{"formula": "antipolar orthorhombic (Pbca) Hf0.5Zr0.5O2 with Be on 3.12% of the cation sites and compensating vacancies on 1.56% of the O sites", "case": "clamped to the polar phase's (001) plane at 0% biaxial strain, in its own lowest orientation, one quasi-random Zr16Hf15BeO63 cell", "xc": "r2SCAN+rVV10", "effective number of nearest neighbors of Be": 3.0, "average length of bonds to Be [Å]": 1.569, "effective number of nearest neighbors of Hf": 6.7, "average length of bonds to Hf [Å]": 2.125, "effective number of nearest neighbors of Zr": 6.7, "average length of bonds to Zr [Å]": 2.144}